Calculated properties

lone vanadium atom on a free-standing one-layer 1T-ZrS2 membrane with two S vacancies, one in each face and as near each other as possible
functional: RPBE on r²SCAN+rVV10 geometries
remark: the same calculation in r2SCAN+rVV10 missed its lab check; includes a lasting relaxation of the sheet; the empty opening is metastable
binding energy at the most stable site, relative to the free atom (positive = bound): 3.97 eV
ETS (through-sheet penetration, free atom = 0): -2.50 eV
most favourable site energy, adatom on the perfect sheet taken as zero: -0.30 eV
relative energy of the pass-through transition state (zero: adatom on pristine sheet): 1.17 eV

Si(100)-2×1 fully covered by Br-Si-Si-Br dimers, one impact of a neutral 25 eV Ne atom, incidence normal to the surface, impact site 0.1 Å from the uppermost Si atom, passing 0.77 Å from Br sitting 2.1 Å above the top and 0.10 Å from Si sitting at the top, target at 0 K, depths relative to the host's topmost atom, positive down
functional: r²SCAN molecular dynamics
remark: one trajectory, not a mean
projectile nearest-neighbour distance after 27.1 fs: 2.19 Å
projectile nearest-neighbour distance after 33.1 fs: 1.66 Å
projectile nearest-neighbour distance after 42.5 fs: 1.90 Å
projectile nearest-neighbour distance after 49.8 fs: 2.69 Å
projectile nearest-neighbour distance after 63.7 fs: 3.52 Å
projectile nearest-neighbour distance after 70.6 fs: 3.76 Å

amorphous Ga-Zn oxide (Ga:Zn = 2:1), O atom (bonded to 3 Ga; 3.64 Å from the defect) at an O vacancy (charge 0; the missing O was bonded to 3 Ga; nearest metals Ga at 1.5 Å, Ga at 1.9 Å, Ga at 2.2 Å, Ga at 3.1 Å and Zn at 3.4 Å)
functional: r2SCAN
remark: not checked against measurements; a learned potential made the glass; includes a lasting rearrangement of the glass; with the core hole its sign may differ
initial-state oxygen 1s core-electron binding energy minus its mean value in the film without defects: 0.49 eV
initial-state O 1s core-level binding energy shift relative to the same atom in the defect-free structure: -0.33 eV

Ir(111) with a quarter monolayer of O adsorbed at fcc hollows in a (2×2) pattern, Mo atom (bonded to 5 Cl, and to O of the surface) of intact adsorbed MoCl5, surface concentration Γ = 0.98 nm⁻²
functional: PBEsol ΔSCF on r²SCAN+rVV10 geometries
remark: its lab check passed, but had no case like this; may be in another magnetic state; its calibration, in a metal, may not carry over; at best metastable, as a reacted form is lower; a bond of the surface opens; less sure for a transition metal in a compound
Mo 3d5/2 binding energy (referenced to the Fermi level, calibrated to one measured line): 229.43 eV

a-InZnO (In:Zn = 1:5), In atom (with a share of the trapped electrons; neighbours O at 2.16, 2.17 and 2.21 Å; nearest metal Zn at 2.77 Å; 1.7 Å from the defect) at an O vacancy (charge 0; the missing O was bonded to 2 In and 2 Zn; nearest metals In at 1.7 Å, Zn at 1.9 Å, Zn at 2.1 Å, In at 2.9 Å and Zn at 3.2 Å)
functional: r²SCAN ΔSCF
remark: not checked against measurements; a learned potential made the glass; it may ionize in a larger cell
In 3d core-level binding energy shift relative to the In average in the defect-free film: -0.34 eV

Bi substituting for Ta in amorphous Ni50Ta50, unweighted average over sites
functional: RPBE on r²SCAN geometries
remark: not checked against measurements; a learned potential made the glass; only 2 sites gave a value; sites were chosen for an easy hop of the host's atom
binding energy to a neighboring Ta vacancy (positive = attractive): 1.00 eV

gaseous Co(CO)(NO)(NCMe)⁻, doublet, rearranged, anion of: (acetonitrile)(carbonyl)(nitrosyl)cobalt
functional: ωB97X-D3(BJ)
ZPE correction: 1.659 eV

bare Cu2O(111), reaction WF6 → WF5* + F* (dissociative adsorption), 1.24 nm² cell
functional: rev-vdW-DF2//r²SCAN+rVV10
remark: not checked against measurements; this state isn't the lowest in HSE06
ΔE_rxn relative to the separated reactants, best site found: -1.40 eV

amorphous In-Ga-Zn oxide (In:Ga:Zn = 1:3:2), hydroxyl's O at an O vacancy holding two H (charge +2)
functional: HSE06 on r²SCAN geometries
remark: such values missed their lab check; a learned potential made the glass; some sites include a lasting rearrangement of the glass
unsigned ¹⁷O QCC (C_Q), avg. of 8 sites: 6.40 MHz
minimum absolute nuclear quadrupole coupling constant C_Q of oxygen-17 among 8 sites: 3.54 MHz
maximum magnitude of the ¹⁷O quadrupolar coupling constant C_Q over 8 sites: 7.89 MHz
1σ spread in the magnitude of C_Q(¹⁷O) across 8 sites: 1.33 MHz

bare C54-TiSi2(001), F atom (bonded to Ti of the surface; one of 3 alike) of reacted ClF3 (split into Cl (on Ti) and 3 × F (on Ti)), coverage 0.64 per nm²
functional: PBEsol ΔSCF on r²SCAN+rVV10 geometries
remark: not checked against measurements; the thin slab distorts; the surface is metastable, as it has a lower form; other products may be lower
ΔEB(F 1s) + Φ(adsorbate-free surface), relative to the average over 3 F bonded to Cl in gaseous ClF3: -5.57 eV

transition state of the gas-phase silylation ScCp2Cl + SiH4 → Sc(SiH3)CpCl + CpH, reaction path with spin multiplicity 1
functional: ωB97X-D3(BJ)
length of the Sc-C bond being cleaved: 2.53 Å
Mayer bond order of the scissile scandium–carbon bond: 1.15
length of the H-Si bond being cleaved: 2.15 Å
Mayer bond order of the scissile hydrogen–silicon bond: 0.19
length of the forming Sc–Si bond: 2.72 Å
Mayer bond index for the forming Sc-Si bond: 0.73

InGaZnO4 in a low-density amorphous state at 4.75 g/cm³, O atom (neighbours Ga at 1.82 Å (which has 4 O), Zn at 1.94 Å (4 O), In at 2.16 Å (3 O); 3.03 Å from the defect) at an O vacancy (charge +1; the missing O was bonded to 2 In and 1 Zn; nearest metals In at 2.1 Å, Zn at 2.4 Å, Zn at 2.8 Å, Zn at 3.7 Å and Ga at 4.0 Å)
functional: LAK on r²SCAN geometries
remark: a learned potential made the glass; this form is never the stable one in HSE06
local s spin magnetization inside the PAW sphere: 0.010 electrons
α minus β p-electron population in the atom's PAW sphere: 0.068 electrons

adsorbate-free Ru(0001) surface, ordered monolayer of the sulfonic acid C6H6O3S (R-SO3H → RSO3* + ½ H2, R = phenyl), Γ = 4.54 molecules nm⁻², 2/cell
functional: r²SCAN+rVV10 on rev-vdW-DF2 geometries
remark: this kind of calculation missed its lab check; such changes were mostly too negative
Φ_coated − Φ_uncoated: -3.06 eV

m-hafnia, carbon-for-oxygen substitution neighboring a barium-for-hafnium substitution, charge +1, spin 1/2, on the O site with 3 Hf at a mean 2.08 Å, about C1 symmetry, nucleus: C with 2 O at 1.40 to 1.42 Å and 2 Hf at 2.37 to 2.46 Å, part of the defect and with the most spin
functional: r²SCAN on HSE06 geometries
remark: this charge is never the stable one
local spin population from Voronoi analysis: 0.623 electrons

Al(CH3CH(CH2)CH3)2Cp adsorbed on Al-terminated D023-ZrAl3(110)
functional: optB88-vdW//rev-vdW-DF2
remark: the same calculation in rev-vdW-DF2 missed its lab check on binding energies; some starts fell apart, so it may be short-lived
ΔG_ads (harmonic approximation, 200 °C, 10 Pa): 0.05 eV
ΔG_ads (harmonic approximation, 300 °C, 10 Pa): 0.35 eV
ΔG_ads (harmonic approximation, 400 °C, 10 Pa): 0.65 eV

InGaZnO4 (R3m) doped with niobium to 7.7×10²⁰ atoms/cm³ (6.25% of the indium sites), Ga and Zn in separate layers, periodic neutral dopants, undoped r2SCAN lattice, site symmetry 3m, no SOC
functional: TASK on r²SCAN geometries
remark: the same calculation in HSE06 missed its lab check; another form is close in energy, and other methods may prefer it; dopant states pin the Fermi level, so the carrier count is an estimate
theoretical bandgap shift upon doping, measured between the host-like band edges: 0.039 eV